We ran r²SCAN on YPdAl (Pnma, no. 62) and found that its current spin polarization P (majority minus minority) is 0.00 %, its smallest unscreened plasma frequency for any polarisation direction is 2.77 eV, its ω$_p$ (maximum over directions) is 3.93 eV, its ρλ product is 19.8 10⁻¹⁶ Ω m², its resistivity × electron MFP, best axis is 16.7 10⁻¹⁶ Ω m² and its (ρλ)_max (worst axis) is 26.2 10⁻¹⁶ Ω m². When Nb$_3$Al (P6$_3$/mmc, no. 194) is calculated with r²SCAN, the current spin polarization P (majority minus minority) is 0.00 %, the smallest unscreened plasma frequency for any polarisation direction is 2.99 eV, the ω$_p$ (maximum over directions) is 5.25 eV, the ρλ product is 10.5 10⁻¹⁶ Ω m², the resistivity × electron MFP, best axis is 5.7 10⁻¹⁶ Ω m² and the (ρλ)_max (worst axis) is 17.7 10⁻¹⁶ Ω m². We ran r²SCAN on Pd$_5$Ge (C2/m, no. 12) and found that its current spin polarization P (majority minus minority) is 0.00 %, its smallest unscreened plasma frequency for any polarisation direction is 3.36 eV, its ω$_p$ (maximum over directions) is 3.85 eV, its ρλ product is 16.0 10⁻¹⁶ Ω m², its resistivity × electron MFP, best axis is 14.7 10⁻¹⁶ Ω m² and its (ρλ)_max (worst axis) is 17.4 10⁻¹⁶ Ω m². We ran r²SCAN on orthorhombic Sr2AuN (No. 63) and found that its current spin polarization P (majority minus minority) is 0.00 %, its smallest unscreened plasma frequency for any polarisation direction is 0.40 eV, its ω$_p$ (maximum over directions) is 1.08 eV, its ρλ product is 235.4 10⁻¹⁶ Ω m², its resistivity × electron MFP, best axis is 156.2 10⁻¹⁶ Ω m² and its (ρλ)_max (worst axis) is 768.7 10⁻¹⁶ Ω m².